Q: What does DFT-HSE06 give for Sb substituting for Te (next to 6 Pb) in PbSnSeTe in R-3m (1 in 8) (remark: doubtful)?
A: The substitutional energy is 1.36 eV.

Q: What does DFT-r2SCAN give for Zn at the Ga position (next to 8 Ga and 4 Mn) in tetragonal Ga<sub>3</sub>Mn<sub>2</sub> in P4/m (1 in 18)?
A: The substitutional energy is -0.18 eV.

Q: What does DFT-HSE06 give for Ge at the Sb position in trigonal ordered In<sub>0.5</sub>Al<sub>0.5</sub>As<sub>0.75</sub>Sb<sub>0.25</sub> in P3m1 (1 in 4)?
A: The substitutional energy is 1.16 eV.

Task: estimate the r2SCAN+rVV10 result for Fe at the Ge position in hexagonal Ti<sub>5</sub>Ge<sub>3</sub> in P6<sub>3</sub>/mcm (1 in 12).
Answer: substitutional energy 2.65 eV

Q: What does DFT-PBEsol give for Au at the Ti position in tetragonal TiS<sub>2</sub> in I4<sub>1</sub>/amd (1 in 8)?
A: The substitutional energy is 5.21 eV.

Task: estimate the DFT-r2SCAN result for Cu at the Pd position (5-fold site) in tetragonal InPd<sub>3</sub>La<sub>2</sub>Si<sub>4</sub> in P-4m2 (1 in 12).
Answer: substitutional energy 1.09 eV

Q: What does optB88-vdW give for a substitutional Sn atom in hcp Ag (1 in 36) (remark: doubtful: it includes the strain energy of another functional's geometry)?
A: The substitutional energy is -0.27 eV.

Q: What does DFT-HSE06 give for Pb at the In position in a sheet of ordered In<sub>0.5</sub>Ga<sub>0.5</sub>Se<sub>0.5</sub>Te<sub>0.5</sub> (1 in 9) (remark: doubtful: it includes the strain energy of another functional's geometry)?
A: The substitutional energy is 1.24 eV.

Q: What does DFT-PBEsol give for Au at the Pd position in orthorhombic PdLa in Pnma (1 in 16)?
A: The substitutional energy is -0.04 eV.

Task: estimate the DFT-r2SCAN result for Ir at the Ge position in tetragonal GeS<sub>2</sub> in I-42d (1 in 10).
Answer: substitutional energy 2.22 eV

Q: What does PET-MAD-S 1.6 (machine-learned potential) give for Ge at the Si position (site 1 of 3) in rhombohedral MoCo<sub>2</sub>Si<sub>3</sub> in R3m (1 in 12)?
A: The substitutional energy is 0.55 eV.

Task: estimate the BEEF-vdW result for Sn at the Ta position in orthorhombic Pd<sub>2</sub>Ta in Immm (1 in 9).
Answer: substitutional energy 0.37 eV

Task: estimate the HSE06+D3(BJ) result for Te at the Nb position in 2H-NbSe<sub>2</sub> in P6<sub>3</sub>/mmc (1 in 8) (remark: doubtful: this method may have relaxed the cell to another structure than the given one).
Answer: substitutional energy 4.07 eV

Q: What does DFT-r2SCAN give for Lu at the Sn position in stannite-type SnZnCu<sub>2</sub>S<sub>4</sub> (1 in 4)?
A: The substitutional energy is -3.23 eV.

Task: estimate the DFT-HSE06 result for Na at the Cd position in tetragonal ordered Cs<sub>0.5</sub>Rb<sub>0.5</sub>CdSb in P4mm (1 in 8) (remark: doubtful: it includes the strain energy of another functional's geometry).
Answer: substitutional energy 0.02 eV

Q: What does r2SCAN+SOC give for Mo at the W position in tetragonal Rh<sub>6</sub>WMg in P4/mmm (1 in 4) (remark: doubtful: it includes the strain energy of another functional's geometry)?
A: The substitutional energy is 0.08 eV.

Q: What does BEEF-vdW give for Pd at the Al position in cubic AlRu<sub>2</sub>Nb in Fm-3m (1 in 8) (remark: doubtful: it includes the strain energy of another functional's geometry)?
A: The substitutional energy is 2.85 eV.

Q: What does DFT-HSE06 give for Cr at the Ga position in chalcopyrite GaCuTe<sub>2</sub> (1 in 10)?
A: The substitutional energy is 1.08 eV.

Task: estimate the MACE-MPA-0 (machine-learned potential) result for Nb at the Ti position in hexagonal Ti<sub>2</sub>Zr<sub>3</sub>Sb<sub>3</sub> in P6<sub>3</sub>/mcm (1 in 8).
Answer: substitutional energy 0.39 eV

Task: estimate the DFT-HSE06 result for S substituting for P (site 2 of 3) in In6P5As in P-4m2 (1 in 10) (remark: doubtful: it includes the strain energy of another functional's geometry).
Answer: substitutional energy 0.48 eV

Q: What does DFT-PBEsol give for W substituting for Ge in GeCu2O4 in Fddd (1 in 4)?
A: The substitutional energy is -1.64 eV.

Q: What does MACE-MPA-0 (machine-learned potential) give for Sb substituting for Sn (next to 6 Te) in ZrSnS2Te2 in P3m1 (1 in 8) (remark: doubtful: it includes the strain energy of another functional's geometry)?
A: The substitutional energy is 0.17 eV.

Task: estimate the DFT-HSE06 result for Ga at the Al position (site 2 of 3) in monoclinic ordered In<sub>0.4</sub>Al<sub>0.6</sub>P in Cm (1 in 9) (remark: doubtful: it includes the strain energy of another functional's geometry).
Answer: substitutional energy 0.48 eV

Task: estimate the DFT-r2SCAN result for I substituting for S (site 2 of 2) in BaLaMn2S5 in P4/mmm (1 in 20) (remark: not the ground state).
Answer: substitutional energy 0.77 eV